compound; space group; method; remark; result
tetragonal V-Pd-Ni compound VPd2Ni; P4/mmm, #123; SevenNet-l3i5 (machine-learned potential); -; K0 179 GPa
monoclinic strontium lead tin oxide (Sr2PbSnO6); P21/c, #14; vdW-DF-C09; doubtful: it includes the strain energy of another functional's geometry; E_form -2.19 eV per atom